Simulation summary

When Er(ClO₄)₃ (P6₃/m) is calculated with r2SCAN shifted to the HSE06 gap, the refractive index at long wavelengths is 1.66, the electronic permittivity is 2.77, the refractive index at 589 nm is 1.68, the birefringence at long wavelengths is 0.005, the birefringence at 589 nm is 0.005 and the Abbe number is 67.
When ordered Ta₀.₂₅Nb₀.₇₅Zn₂ (P3m1) is calculated with r²SCAN, the states at the Fermi level per eV per atom of its element (Ta 5d) is 0.77, the states at the Fermi level per eV per atom of its element (Nb 4d) is 0.80 and the states at the Fermi level per eV per atom of its element (Zn 3d) is 0.012.